compound; symmetry; system; method; result
calcium iridium oxide (Ca4IrO6); R-3c; Nb atom occupying an Ir lattice site (NbIr), site fraction 1/4; rev-vdW-DF2; "net spin magnetisation per cell 2 μ_B; largest on-site spin moment 0.556 μ_B"
Sc6Rh5Ge; Immm; neutral Rh vacancy (site 3 of 3), 24-atom cell, from the pure elements; r²SCAN+D3(BJ); E_f 2.22 eV
NaAlAsO4F; C2/c; (010) surface, 8.5 Å film; HSE06; "average nearest-neighbor distance 1.773 Å; film thickness measured between the outermost atomic centers 7.370 Å; minimum interatomic distance 1.497 Å"
Cu8Sn intermetallic; I4/mmm; (0 0 1) slab, slab thickness = 5.6 Å; HSE06; electronic DOS in a window of about ±0.2 eV centered on the Fermi energy 0.259 states/eV per atom